Simulation summary

crystal	space group	case	functional	remark	result	experiment
Ag₆Mg	I4/mmm	uniaxial strain ∥ [100]: -0.5%	vdW-DF-cx	-	density of states within about 0.2 eV of the Fermi level 0.280 states/eV per atom; energy relative to the unstrained cell 0.038 meV/atom; uniaxial stress, positive in tension -0.219 GPa	-
Nb₂ZrN₃	P3̄m1	-	GGA-PBEsol	-	density of states within about 0.2 eV of the Fermi level 0.403 states/eV per atom	-
FeLi₂Te₂	P4̄m2	(001) biaxial strain, ε_∥ = +1%, ε_⊥ = 0	GGA-PBE	not the ground state; doubtful	density of states within about 0.2 eV of the Fermi level 0.833 states/eV per atom	-
platinum (Pt)	Fm3̄m	-	r2SCAN+rVV10	-	density of states within about 0.2 eV of the Fermi level 1.730 states/eV per atom; mean Fermi velocity 4.340 10⁵ m/s; Drude plasma energy (mean over directions) 8.936 eV; resistivity times mean free path, ρλ (mean over directions) 3.550 10⁻¹⁶ Ω m²	plasma energy = 5.15 eV (fcc, optical)
Pd₄NaSb₂	R3̄m	-	MS2	-	density of states within about 0.2 eV of the Fermi level 0.503 states/eV per atom	-
Ni₂Pt₃CoSi₃	I4̄m2	-	TPSS	-	density of states within about 0.2 eV of the Fermi level 0.725 states/eV per atom; spin polarisation near the Fermi level -11.66 %; largest spin moment on one atom 0.588 μB	-
VNb	Cmmm	under biaxial strain of +1.2% in the (010) plane	GGA-PBE	-	density of states within about 0.2 eV of the Fermi level 1.710 states/eV per atom; mean Fermi velocity 3.833 10⁵ m/s; energy relative to the unstrained cell 3.165 meV/atom; mean in-plane stress, positive in tension 2.277 GPa	-
NbTiC₂	R3̄m	-	LDA	-	density of states within about 0.2 eV of the Fermi level 0.321 states/eV per atom; mean Fermi velocity 6.088 10⁵ m/s	-